Simulation summary

Crystal & Space group & Case & measured & Method & Remark & Result \\
\hline
SrMg5 & P6/mmm & - & - & r2SCAN & - & near-Fermi-level density of states (DOS, window half-width ≈ 0.4 eV) 0.513 states/eV per atom \\
Ni6BSi2 & P31m & neutral Ni vacancy (12-fold site), 27-atom cell & - & MS-B86bl & - & near-Fermi-level density of states (DOS, window half-width ≈ 0.4 eV) 0.462 states/eV per atom \\
Ti4C2SbP & No. 187 & - & - & r²SCAN+SOC & doubtful: it includes the strain energy of another functional's geometry & formation energy -0.99 eV atom⁻¹ \\
Hf2TiV2S10 & No. 164 & bismuth atom occupying a vanadium lattice site (Bi_V), 1 out of 6 & - & PBEsol+DMFT & doubtful: the cells may differ in a second way, such as a distortion that only some of them made, so their differences needn't come from the stated change & largest persistent d-electron local moment in the paramagnet 1.200 Bohr magnetons; maximum short-time (τ = 0) d-shell moment 2.019 Bohr magnetons \\
HfZrSe3Te & No. 12 & two-dimensional crystal, 1-layer & - & r²SCAN+D3(BJ) & doubtful: differences from other cells or methods may come from unequal k-meshes, smearings or other settings & energy of cleavage 0.34 J/m² \\
Ca2RhAl3 & No. 166 & - & - & HISS & - & near-Fermi-level density of states (DOS, window half-width ≈ 0.4 eV) 0.379 states/eV per atom \\
RbHg2InTe4 & No. 23 & (010) slab, d_slab = 13.2 Å & - & rev-vdW-DF2 & - & electron affinity 3.92 eV \\
Ba2PbF6 & Immm & (001) surface, 19.2 Å film & - & HSE06 & - & ionization potential 6.11 eV \\
Ca2Al7Ga & No. 21 & - & - & HISS & - & computed band-gap energy 0.00 eV \\
Ge5S2Se2Te & No. 160 & (11-20) slab, d_slab = 3.9 Å & - & PBEsol & - & ionization potential 4.99 eV \\
clausthalite (lead selenide) & - & platinum atom occupying a lead lattice site (Pt_Pb), 3.7% Pt-doped & undoped PbSe (halite, Fm-3m): band gap = 0.26 eV (298 K) & SCAN & - & computed maximum gap around the Fermi energy 0.423 eV; computed energy gap between occupied and unoccupied states 0.423 eV \\
PtNi5Al6 & No. 65 & (010) slab, d_slab = 6.2 Å & - & HSE06 & - & E_vac − EF 4.82 eV \\